First-principles data

Task: estimate the r2SCAN result for MgNi2Si2 (I4/mmm).
Answer: formation energy from the elements -0.40 eV per atom

Task: estimate the r2SCAN result for AgCd (Pm-3m).
Answer: formation energy from the elements -0.07 eV per atom
In experiments on it, the formation enthalpy is -10.9 kJ/mol (298 K).

Task: estimate the r2SCAN+rVV10 result for CdNa$_2$Te$_2$ (Ibam, No. 72).
Answer: formation energy from the elements -0.86 eV per atom

Task: estimate the r2SCAN result for Cu$_2$Ni$_5$Sb (I4/mmm, No. 139).
Answer: formation energy from the elements -0.02 eV per atom

Task: estimate the r2SCAN result for PtRhGe$_2$ (Pmn2$_1$, No. 31).
Answer: formation energy from the elements -0.57 eV per atom

Task: estimate the r2SCAN result for CsOsWO6 (Imma).
Answer: formation energy from the elements -1.91 eV per atom

Q: What does r2SCAN+U give for NaNi2(SeO4)2(OH)·H2O (Cm)?
A: The formation energy from the elements is -1.19 eV per atom.

Q: What does r2SCAN+rVV10 give for InZn$_2$RbBr$_6$ (C2/c, No. 15)?
A: The formation energy from the elements is -1.14 eV per atom.